First-principles data

r²SCAN+rVV10 with HSE06 band edges gives tellurium on the antimony site in Ba₂InSbSe₅ [Cmc2₁, no. 36] (in the growth environment that most promotes this defect) (remark: further charges may be stable; By its imaginary polar vibration the perfect crystal would distort at 0 K, and these numbers are for the undistorted form) a ΔHf (EF = E_VBM + Eg/2) of 0.40 eV.
r2SCAN meta-GGA gives the (110) facet of Ti₃Rh₂Pt [Cmmm, no. 65] (terminated by half a plane of Rh over Ti and Rh and, on the other side, terminated by half a plane of Rh over Ti and Pt) an avg. surface energy γs of 2.34 J m⁻² and a half the trace of the mean surface stress tensor (tensile positive) of 3.5 N/m.
r2SCAN meta-GGA predicts that the (110) facet of Ag₃BiCd₂O₆ [C2/m, no. 12] (terminated by half a plane of Ag over O) has a Δz of surface Ag (positive away from the slab center) of -1.09 Å.
r2SCAN meta-GGA gives the neutral oxygen vacancy in M'-type gadolinium tantalate (Wyckoff position 4g (0.27, 0.44, 0.99), O-rich limit) a formation energy before geometry optimization of 6.42 eV and a total magnetic moment change ΔM of 0.0 μ_B.